DFT results

We ran HSE06 on the (C_O–Va_O) defect complex in monoclinic HfO2 (most stable geometry for each charge state) (remark: the supercell may bias an open shell's anisotropy; not checked against measurements) and found that its transition level above the valence band top at a hydrostatic volume change of -1.5% (0/-1) is 4.557 eV, its transition level above the valence band top at a hydrostatic volume change of +1.5% (0/-1) is 4.543 eV, its transition level above the valence band top at -2% biaxial strain in the (001) plane (0/-1) is 4.641 eV, its transition level above the valence band top at +2% biaxial strain in the (001) plane (0/-1) is 4.500 eV, its transition level above the valence band top at -1% strain under uniaxial stress along [100] (0/-1) is 4.581 eV and its transition level above the valence band top at +1% strain under uniaxial stress along [100] (0/-1) is 4.506 eV.
When Hg on Ga's site in wurtzite GaN (space group P63mc) (in its lowest form at each charge) is calculated with HSE06 (remark: not checked against measurements), the transition level above the valence band top at a hydrostatic volume change of -1.5% (0/-1) is 0.750 eV, the transition level above the valence band top at a hydrostatic volume change of +1.5% (0/-1) is 0.747 eV, the transition level above the valence band top at -2% biaxial strain in the (001) plane (0/-1) is 0.747 eV, the transition level above the valence band top at +2% biaxial strain in the (001) plane (0/-1) is 0.633 eV, the transition level above the valence band top at -1% strain under uniaxial stress along [100] in the most favourable orientation (0/-1) is 0.729 eV and the transition level above the valence band top at +1% strain under uniaxial stress along [100] in the most favourable orientation (0/-1) is 0.742 eV.
We ran HSE06 on interstitial F next to interstitial O in 4H-SiC (space group P63mc) (in its lowest form at each charge) (remark: not checked against measurements) and found that its transition level above the valence band top at a hydrostatic volume change of -1.5% (+1/-1) is 1.099 eV, its transition level above the valence band top at a hydrostatic volume change of +1.5% (+1/-1) is 1.102 eV, its transition level above the valence band top at -2% biaxial strain in the (001) plane (+1/-1) is 0.799 eV, its transition level above the valence band top at +2% biaxial strain in the (001) plane (+1/-1) is 1.207 eV, its transition level above the valence band top at -1% strain under uniaxial stress along [100] in the most favourable orientation (+1/-1) is 1.004 eV and its transition level above the valence band top at +1% strain under uniaxial stress along [100] in the most favourable orientation (+1/-1) is 1.112 eV.
We ran HSE06 on a Tc_Zr center in monoclinic ZrO2 (space group P21/c) (most stable geometry for each charge state) (remark: the supercell may bias an open shell's anisotropy; not checked against measurements) and found that its transition level above the valence band top at a hydrostatic volume change of -1.5% (+1/0) is 2.063 eV, its transition level above the valence band top at a hydrostatic volume change of +1.5% (+1/0) is 1.899 eV, its transition level above the valence band top at -2% biaxial strain in the (001) plane (+1/0) is 2.114 eV, its transition level above the valence band top at +2% biaxial strain in the (001) plane (+1/0) is 1.936 eV, its transition level above the valence band top at -1% strain under uniaxial stress along [100] (+1/0) is 2.026 eV and its transition level above the valence band top at +1% strain under uniaxial stress along [100] (+1/0) is 1.922 eV.
We ran HSE06 on an Ag_Si center in Si (most stable geometry for each charge state) (remark: the spin is unsure) and found that its transition level above the valence band top at a hydrostatic volume change of -1.5% (+1/0) is 0.297 eV, its transition level above the valence band top at a hydrostatic volume change of +1.5% (+1/0) is 0.299 eV, its transition level above the valence band top at -2% biaxial strain in the (001) plane in the most favourable orientation (+1/0) is 0.029 eV, its transition level above the valence band top at +2% biaxial strain in the (001) plane in the most favourable orientation (+1/0) is 0.099 eV and its transition level above the valence band top at -1% strain under uniaxial stress along [110] in the most favourable orientation (+1/0) is 0.289 eV.
We ran HSE06 on P on O's site in InGaZnO4 (space group P2/m) (with its cations ordered, in its lowest form at each charge) (remark: its two charges lie on unlike sites or axes; not checked against measurements) and found that its transition level above the valence band top at a hydrostatic volume change of -1.5% (+1/-1) is 2.565 eV, its transition level above the valence band top at a hydrostatic volume change of +1.5% (+1/-1) is 2.616 eV, its transition level above the valence band top at -2% biaxial strain in the (001) plane (+1/-1) is 2.777 eV, its transition level above the valence band top at +2% biaxial strain in the (001) plane (+1/-1) is 2.413 eV, its transition level above the valence band top at -1% strain under uniaxial stress along [100] (+1/-1) is 2.608 eV and its transition level above the valence band top at +1% strain under uniaxial stress along [100] (+1/-1) is 2.554 eV.
We ran HSE06 on a P_Al center in Al1 N1 (most stable geometry for each charge state) (remark: not checked against measurements) and found that its transition level above the valence band top at a hydrostatic volume change of -1.5% (0/-2) is 4.790 eV, its transition level above the valence band top at a hydrostatic volume change of +1.5% (0/-2) is 4.636 eV, its transition level above the valence band top at -2% biaxial strain in the (001) plane (0/-2) is 5.069 eV, its transition level above the valence band top at +2% biaxial strain in the (001) plane (0/-2) is 4.309 eV, its transition level above the valence band top at -1% strain under uniaxial stress along [100] in the most favourable orientation (0/-2) is 4.750 eV and its transition level above the valence band top at +1% strain under uniaxial stress along [100] in the most favourable orientation (0/-2) is 4.624 eV.
When the (P_Si–O_i) defect complex in alpha-quartz SiO2 (space group P3221) (most stable geometry for each charge state) is calculated with HSE06 (remark: the supercell may bias an open shell's anisotropy; not checked against measurements), the transition level above the valence band top at a hydrostatic volume change of -1.5% (+1/0) is 2.782 eV, the transition level above the valence band top at a hydrostatic volume change of +1.5% (+1/0) is 2.787 eV, the transition level above the valence band top at -2% biaxial strain in the (001) plane (+1/0) is 2.832 eV, the transition level above the valence band top at +2% biaxial strain in the (001) plane (+1/0) is 2.754 eV, the transition level above the valence band top at -1% strain under uniaxial stress along [100] in the most favourable orientation (+1/0) is 2.795 eV and the transition level above the valence band top at +1% strain under uniaxial stress along [100] in the most favourable orientation (+1/0) is 2.768 eV.
When the (Si_Al–Va_Al) defect complex in alpha-Al2O3 (space group R-3c) (most stable geometry for each charge state) is calculated with HSE06 (remark: the supercell may bias an open shell's anisotropy; not checked against measurements), the transition level above the valence band top at a hydrostatic volume change of -1.5% (0/-1) is 1.327 eV, the transition level above the valence band top at a hydrostatic volume change of +1.5% (0/-1) is 1.326 eV, the transition level above the valence band top at -2% biaxial strain in the (001) plane (0/-1) is 1.261 eV, the transition level above the valence band top at +2% biaxial strain in the (001) plane (0/-1) is 1.213 eV, the transition level above the valence band top at -1% strain under uniaxial stress along [100] in the most favourable orientation (0/-1) is 1.316 eV and the transition level above the valence band top at +1% strain under uniaxial stress along [100] in the most favourable orientation (0/-1) is 1.310 eV.